* Sc3Ni2 [R-3]: DFT-r2SCAN net spin moment 0.00 μB/atom
* Ba₂LaSbO₆ [R-3]: DFT-HSE06 net spin moment 0.00 μB/atom
* Zr3GaC2 [P63/mmc]: DFT-PBEsol net spin moment 0.00 μB/atom
* Ba₂Mg₃F₁₀ [C2/m]: DFT-r2SCAN net spin moment 0.00 μB/atom
* ErMn₂O₅ [Pbam]: DFT-HSE06 (remark: 4f moments left out) net spin moment 0.00 μB/atom
* CaBi₂Te₄ [R-3m]: DFT-HSE06 net spin moment 0.00 μB/atom
* Sr3Mg4Si4 [Immm]: OFR2 net spin moment 0.00 μB/atom
* La₂Au₁₂Ga₇ [P-6]: DFT-r2SCAN net spin moment 0.00 μB/atom
* Sc₁₂ZrAl₃ [P-6m2]: DFT-r2SCAN (remark: the magnetic order is undecided) net spin moment 0.00 μB/atom
* HfGe2O6 [Pbcn]: DFT-HSE06 net spin moment 0.00 μB/atom
* BaNd₂NiO₅ [Immm]: r2SCAN+U (remark: 4f moments left out) net spin moment 0.00 μB/atom
* PtGe15Te8Se8 [P1]: DFT-r2SCAN net spin moment 0.00 μB/atom
* L10 CuAu [P4/mmm]: DFT-r2SCAN net spin moment 0.00 μB/atom
* BiInS₂ [P2₁/c]: DFT-HSE06 net spin moment 0.00 μB/atom
* CaGaP [Pnma]: DFT-r2SCAN net spin moment 0.00 μB/atom
* Tc₃Si [P4/mmm]: DFT-r2SCAN net spin moment 0.00 μB/atom
* Ga₈Sb₇P [F-43m]: DFT-HSE06 net spin moment 0.00 μB/atom
* SnGeTe3 [P21/c]: DFT-r2SCAN net spin moment 0.00 μB/atom
* SrZrTeO₆ [P312]: r2SCAN+rVV10 net spin moment 0.00 μB/atom
* Mn3Fe3Ga2 [P-4m2]: DFT-r2SCAN net spin moment 0.92 μB/atom
* NbFeGe [P-62m]: DFT-r2SCAN net spin moment 0.00 μB/atom
* Cu9SbAs2S12 [I-42m]: DFT-HSE06 net spin moment 0.00 μB/atom
* Y₄Se₇ [P-4b2]: optB86b-vdW net spin moment 0.00 μB/atom
* Sc₃AlN₂ [P6₃/mmc]: DFT-HSE06 net spin moment 0.00 μB/atom
* SmAuAs₂ [Pnma]: DFT-r2SCAN (remark: 4f moments left out) net spin moment 0.00 μB/atom
* ScNb2O6 [P21/c]: DFT-r2SCAN net spin moment 0.00 μB/atom
* BaAg₅ [P6/mmm]: r2SCAN+rVV10 net spin moment 0.00 μB/atom
* RbCu₂Sb₂ [C2/m]: DFT-r2SCAN net spin moment 0.00 μB/atom
* BaZnP2O7 [P-1]: DFT-r2SCAN net spin moment 0.00 μB/atom
* Ag₁₆Cu₈AuP₇Se₃₂ [P1]: DFT-r2SCAN net spin moment 0.00 μB/atom
* MgHg3Te4 [I-42m]: r2SCAN+rVV10 net spin moment 0.00 μB/atom
* Sr₇Cu₈VO₁₆ [Imm2]: r2SCAN+U net spin moment 0.06 μB/atom